Simulation summary

Formula & Symmetry & System & Functional & Remark & E_f [eV] \\
\hline
CrMoTa₄ & #123 & point defect v_Mo⁰, 24-atom cell, from the pure elements & OFR2 & doubtful: it includes the strain energy of another functional's geometry & 2.86 \\
NbW2ReSe8 & Imm2 & neutral Re-on-W antisite, 24-atom cell, from the pure elements & LDA & doubtful: it includes the strain energy of another functional's geometry & 1.43 \\
HfNbTe₈Zr₂ & #2 & point defect v_Te⁰ (site 2 of 4), 24-atom cell, from the pure elements & r²SCAN+D3(BJ) & - & 2.91 \\
Al₂Co & #123 & point defect Nᵢ⁰, 24-atom cell, Al-rich & HSE06 & doubtful: it includes the strain energy of another functional's geometry & -0.14 \\